Calculated properties

r2SCAN with HSE06 band edges run on BaGeF6 [R-3m], F vacancy, in the growth that favours it most finished: formation energy with Fermi level in mid gap = 0.57 eV